Computed values

DFT-r2SCAN gives P at the Σ = 9 (221)[11̄0] symmetric tilt grain boundary in bcc Mo (substitutional at Mo site, 1.12 solute atoms/nm²) a min. P-Mo interatomic distance, d_min of 2.35 Å, a phosphorus solute charge by Bader partitioning of -1.14 e and a grain boundary expansion relative to the clean boundary, measured along the boundary normal of -0.06 Å.